DFT results

Formula; Space group; Case; Method; Remark; Result
bare Si(100), with buckled dimers (p(2×2)); -; one impact of a neutral 50 eV Ar atom, incident at 75° from the normal, on a line that passes 1.56 Å from Si at the top and 1.55 Å from Si 0.7 Å below the top, slab at 0 K; r2SCAN molecular dynamics; one trajectory, not a mean; "kinetic energy of the atoms that stay (at the run's end, after 198 fs) 2.89 eV; gain in potential energy (at the run's end, after 198 fs) 2.78 eV; energy carried off by the damping that stands for the surrounding solid (at the run's end, after 198 fs) 0.74 eV"
romarchite (SnO); -; Be(Sn) center, Δμ_i = 0 for all elements, relative to the elemental phases; r2SCAN+rVV10 with HSE06 band edges; "an unsure finite-size correction; not checked against measurements"; "formation energy with Fermi level in mid gap -1.14 eV; most stable charge with Fermi level in mid gap 0.00 e"
amorphous InGaZnO₄ cooled from the melt at 270 K/ps; -; O atom (bonded to 1 In, 1 Ga and 1 Zn at 1.84 to 2.13 Å) (the lower in coupling of 2 such), defect-free, melt-quenched sample 5; r²SCAN; "such values missed their lab check; a learned potential made the glass"; "quadrupole coupling C_Q of ¹⁷O 4.98 MHz; field-gradient asymmetry η 0.22"
bare Rh(111); -; N atom (bonded to 2 C and Hf) of intact adsorbed Hf(NMe2)4, coverage 1.01 per nm²; RPBE ΔSCF on r2SCAN+rVV10 geometries; "not checked against measurements; the hole is probably overscreened in this small cell; a charge-transfer final state, so the main line may lie higher"; core-level N 1s binding-energy shift (relative to N bonded to 2 C and Hf in gaseous Hf(NMe2)4, after adding the adsorbate-free surface's work function) -0.01 eV
cubic BAs; F4̄3m; substitutional Sb solute on the As site at a coherent (111) twin boundary, rotation twin, charge state 0, relative to the same site in the bulk; PBEsol on rescaled r2SCAN geometries (VASP); not checked against measurements; "site energy (1.1 Å from the fault's middle towards the cation face, in hexagonal stacking) -0.059 eV; site energy (1.7 Å from the fault's middle towards the anion face, in cubic stacking) -0.023 eV"
uncovered (110) face of molybdenum; -; "C atom (in CO; bonded to O, and to 3 Mo of the surface) of the adsorbed product of the step Ru(dmbd)(CO)3 → Ru(dmbd)(CO)2* + CO* (dmbd = 2,3-dimethylbutadiene), surface coverage 0.89 nm⁻²"; RPBE ΔSCF on r2SCAN+rVV10 geometries; "its lab check passed, but had no case like this; the product may have lower forms"; core-level C 1s binding energy (from the Fermi level, calibrated to one measured line) 284.49 eV
sapphire (Al₂O₃); -; C(Al) center, charge +2, spin 1/2, about C1 symmetry, nucleus: O with 4 Al at 1.88 to 2.04 Å, 2.44 Å from the atom with the most spin; DD-PBE0 on HSE06 geometries; -; "isotropic ¹⁷O hyperfine coupling a -24.6 MHz; axial ¹⁷O hyperfine coupling b (A∥ = a + 2b) -23.4 MHz; quadrupole coupling eQVzz/h of ¹⁷O -0.92 MHz; net spin on the atom (in its Voronoi cell) 0.132 electrons"
a-Si₃N₄ surface bearing 4.3 NH₂ groups and 4.3 NH groups per nm²; -; "MoO2Br2 adsorbed on a full inhibitor layer of acetylacetone (enol) (bound by Hacac + NH2* → C5H7O2* + NH3; 3.4 per nm²), less one molecule per cell,, 1.16 nm² supercell"; transition-state theory on rev-vdW-DF2//r2SCAN+rVV10; "not checked against measurements; one patch of a glass that a learned potential made; the slab has a lower form; with estimated vibrations"; "Arrhenius activation energy of molecular desorption (400 °C) 0.76 eV; log10 of the rate constant of molecular desorption in s⁻¹ (250 °C) 9.9; log10 of the rate constant of molecular desorption in s⁻¹ (400 °C) 11.5; log10 of the rate constant of molecular desorption in s⁻¹ (550 °C) 12.6"
SiHF₂-SiH₃ + HO₂⁻ reaction in water (Si–Si bond oxidation, silicon cluster model); -; with 3 extra water molecules treated explicitly, 1 mol L⁻¹ etchant, oxidation via a multistep mechanism; ωB97M-V/SMD//B3LYP-D4; "this method missed its lab check; the change with temperature is unreliable; another path, with a much lower barrier, may be taken instead"; "Gibbs energy barrier at 80 °C (largest rise from the reactants or any minimum reached first) 36.5 kJ/mol; log10 of the Eyring rate per bond in s⁻¹ (80 °C, 1 mol/L of etchant) 7.5"
In-Ga-Zn oxide (amorphous, 4:1:1 metal atomic ratio); -; "In atom (bonded to 6 O; 3.64 Å from the defect) at interstitial H (charge -1; as a hydroxyl; nearest metals Ga at 2.4 Å, In at 2.6 Å, In at 2.7 Å, In at 2.8 Å and In at 3.2 Å)"; r²SCAN; "such values missed their lab check, which had only other elements; a learned potential made the glass; metals trap two of the electrons, and in HSE06 such forms are almost never as stable as charge +1; includes a lasting rearrangement of the glass"; "quadrupole coupling C_Q of ¹¹⁵In 240 MHz; field-gradient asymmetry η 0.24"
indium gallium oxide (amorphous, 3 In per 1 Ga); -; "O atom (bonded to 3 In and 1 Ga; 2.93 Å from the defect) at an O vacancy (charge 0; the missing O was bonded to 2 In and 2 Ga; nearest metals Ga at 1.8 Å, In at 1.9 Å, Ga at 2.2 Å, In at 2.7 Å and Ga at 3.3 Å)"; HSE06 on r2SCAN geometries; "such values missed their lab check; a learned potential made the glass; it may ionize in a larger cell; the sign means little, as η is near 1"; quadrupole coupling C_Q of ¹⁷O -4.23 MHz
the gas-phase dissociation P(OH)3 → P(OH)2 + OH; -; -; B2GP-PLYP-D3(BJ)//ωB97X-D3(BJ); not checked against measurements; bond dissociation energy at 0 K 4.42 eV
In-Ga-Zn oxide (amorphous, 1:3:6 metal atomic ratio); -; "Ga atom (bonded to 5 O; 2.38 Å from the defect) at interstitial H (charge +1; as a hydroxyl; nearest metals Zn at 2.4 Å, Ga at 2.4 Å, Ga at 2.5 Å, Ga at 2.5 Å and Zn at 2.6 Å)"; HSE06 on r2SCAN geometries; "such values missed their lab check; a learned potential made the glass; includes a lasting rearrangement of the glass; the sign means little, as η is near 1"; quadrupole coupling C_Q of ⁷¹Ga -17.0 MHz
clean C54-TiSi₂(001) surface; -; "reaction Hf(NMe2)4 → C8H23HfN4* + H* (by C-H scission; Hf(NMe2)4 = tetrakis(dimethylamido)hafnium) at a full inhibitor layer of acetylacetone (enol) (bound by Hacac → C5H7O2* + H*; 2.6 per nm²), supercell area 1.57 nm², p_gas = 10 Pa"; transition-state theory on rev-vdW-DF2//r2SCAN+rVV10; "not checked against measurements; the slab has a lower form; with estimated vibrations"; "Arrhenius activation energy of the reaction from the adsorbed state (250 °C) 1.76 eV; log10 of the rate constant of the reaction from the adsorbed state in s⁻¹ (250 °C) -8.8; log10 of the reaction probability per collision (250 °C) -23.2"
P(OH)₂⁺ → OH⁺ + P(OH) (gas phase); -; -; ωB97M-V//ωB97X-D3(BJ); not checked against measurements; dissociation energy at 0 K 10.11 eV
uncovered (0001) face of ruthenium; -; "N atom (in CH3N; bonded to C, and to 3 Ru of the surface) of the adsorbed product of the step NMe2* → NMe* + CH3* (earlier: NMe2 is adsorbed alone), surface coverage 0.99 nm⁻²"; PBEsol ΔSCF on r2SCAN+rVV10 geometries; "its lab check passed, but had no case like this; the product may have lower forms"; core-level N 1s binding energy (from the Fermi level, calibrated to one measured line) 398.08 eV
clean anatase TiO₂(101) surface; -; ordered monolayer of the carboxylic acid C13H26O2 (R-COOH → RCOO* + H*, R = dodecyl, H* on a surface anion), 3.45 molecules/nm², 2 per cell; rev-vdW-DF2; not checked against measurements; "reaction energy per molecule (from the uncoated surface and the gas, negative if favourable) -2.17 eV; reaction energy per area (from the uncoated surface and the gas, negative if favourable) -7.5 eV/nm²"
single Na atom on freestanding monolayer 1H-WSe₂ with an O_Se substitutional defect in the upper face; -; -; HSE06+rVV10 on r2SCAN+rVV10 geometries; the same calculation in r2SCAN+rVV10 missed its lab check; "binding energy (at its deepest site, against the free atom, positive if bound) 1.20 eV; energy relative to the free atom (at the transition state for passing through) 4.47 eV; energy relative to an adatom on the pristine sheet (at its deepest site) -0.46 eV; energy relative to an adatom on the pristine sheet (at the transition state for passing through) 5.20 eV"
N_S in free-standing monolayer 2H-WS₂ under 2% biaxial compressive strain; -; -; dielectric-dependent range-separated hybrid r2SCAN; "a charge is only barely stable; such values missed their lab check"; "transition level above valence band (+1/0) 0.02 eV; transition level below conduction band (+1/0) 3.10 eV; transition level relative to the vacuum level (+1/0) -6.34 eV"
gas-phase dissociative ionization e⁻ + SnH3(vinyl) → SnH3⁺ + C2H3 + 2 e⁻; -; -; B2GP-PLYP-D3(BJ)//ωB97X-D3(BJ); not checked against measurements; thermochemical threshold energy at 0 K 10.81 eV
GaN:Mg,O (layered hexagonal, planarity enforced, Mg = 8.33% of cations, O = 8.33% of anions); -; fully relaxed Ga₄₄Mg₄N₄₄O₄ supercell, one special quasi-random structure; HSE06 on r2SCAN+rVV10 geometries; not checked against measurements; "highest filled level relative to the wurtzite phase's (aligned at the anions) 0.49 eV; lowest empty level relative to the wurtzite phase's (aligned at the anions) 0.06 eV"
[Zn(C₃H₂O₄)₂(H₂O)]²⁻ in aqueous solution; -; "trigonal bipyramidal, singlet, ligand bound by 4 carboxyl O; ligand, in any protonation state: malonate"; ωB97M-V/SMD//B3LYP-D4 with 12 explicit outer waters; -; total intrinsic atomic orbital charge on the outer waters -0.44 e
single Al atom on freestanding 1T-TiS₂ monolayer with two S vacancies at nearest sites on opposite faces; -; TS for passing through the sheet; r2SCAN+rVV10; -; deformation energy of the sheet 0.58 eV
hydroxylated monoclinic HfO₂(1̄11) with 2.3 terminal and 2.3 bridging OH/nm²; -; "reaction O-Hf(NEtMe)3* + H2O → O-Hf(NEtMe)2(OH)* + HNEtMe (co-reactant's ligand exchange; following O-H* + Hf(NEtMe)4 → O-Hf(NEtMe)3* + HNEtMe; the grafted Hf is bonded to two O of the surface), 1.31 nm² surface cell"; rev-vdW-DF2//r2SCAN+rVV10; "r2SCAN+rVV10 missed its lab check on barriers; a higher saddle may lie on the way; the barrier may be largely the molecule's release from another site"; "activation barrier (from the adsorbed state) 1.17 eV; transition-state energy (relative to the separated reactants) 0.01 eV; reverse barrier (from the adsorbed products) 0.69 eV"
In-Ga-Zn oxide (amorphous, 1:1:4 metal atomic ratio); -; "O atom (bonded to 1 In and 3 Zn; 2.58 Å from the defect) at an O vacancy holding one H (charge +1; as H on metal; the missing O was bonded to 1 In and 3 Zn; nearest metals Zn at 1.9 Å, Zn at 1.9 Å, Zn at 1.9 Å, In at 2.4 Å and Zn at 3.4 Å)"; LAK on r2SCAN geometries; "such values missed their lab check; a learned potential made the glass"; quadrupole coupling C_Q of ¹⁷O 1.67 MHz
O hopping along the Cu/TiN coincidence interface (Cu(111) ∥ TiN(111), Ti-terminated); -; 4:3 surface unit cells, twist angle 30°, in-plane strain in TiN of -2.4% and -2.4%; RPBE; "the same calculation in r2SCAN missed its lab check; an idealized interface"; "activation energy including any defect formation (along [-101]) 0.65 eV; activation energy including any defect formation (along [1-21]) 0.65 eV; activation energy in the easiest direction minus the bulk's 0.18 eV; activation energy in the easiest direction minus the bulk's, plus the segregation energy -2.68 eV"
methylated amorphous SiO2 (a model of SiOCH), with 2.8 Si-CH3 and 1.4 OH per nm²; -; inhibitor layer of ethanol (bound by EtOH → C2H5O* + H*, opening a bond of the surface), 1.45 nm² cell, 0.7 molecules per nm²; r2SCAN+rVV10; "one patch of a glass that a learned potential made; sensitive to the site; the slab may have a lower form; this layer may not form"; "fraction of the surface covered by the molecules' van der Waals spheres 0.15; diameter of the widest opening 10.2 Å; mean height of the molecules' top atoms above the surface 1.9 Å"
the aqueous reaction HF + SiH(GeH3)3 → SiHF(GeH3)2 + GeH4; -; undissociated molecules at 1 mol/L in pure water, no explicit solvent; ωB97M-V/C-PCM//B3LYP-D4; checked against only a few measurements; Gibbs energy of reaction at 25 °C -81.9 kJ/mol
one Sc atom on free-standing graphene with a single C vacancy whose 3 rim atoms are replaced by N; -; -; rev-vdW-DF2 on r2SCAN+rVV10 geometries; "the same calculation in r2SCAN+rVV10 missed its lab check; the saddle is unconfirmed; an electronic state is unsure"; "energy relative to the free atom (at the transition state for passing through) -3.92 eV; energy relative to an adatom on the pristine sheet (at the transition state for passing through) -2.37 eV"
substitutional La_Hf in the a-HfO₂-based stack between W(110) electrodes, O excess 6.2 nm⁻²; -; 2.7 Å from the electrode's outer plane at interface 1, at a site bonded to 7 O, 8.8×10¹³ per cm²; r²SCAN; "one site in one model; includes a wider rearrangement of the stack; another form of the defect shifts it differently; only its sign was checked against measurements"; shift of the electron barrier (positive if the effective work function rises) 0.48 eV
gas-phase reaction ZrPh(OMe)3 → Zr(OMe)3 + Ph; -; -; PBE0-D3(BJ); -; "Zr-C distance to the leaving ligand in the reactant 2.247 Å; total Wiberg-Mayer bond order to the leaving ligand 0.77; relaxed force constant of the bond that breaks 182 N/m; Bader charge on the leaving ligand in the reactant -0.59 e; electronic dissociation energy to unrelaxed fragments 367 kJ/mol"
neutral loss of OH on electron ionization of gaseous MgCl(OH) (products: MgCl⁺ + OH + 2 e⁻); -; -; B2GP-PLYP-D3(BJ)//ωB97X-D3(BJ); not checked against measurements; thermochemical threshold energy at 0 K 12.34 eV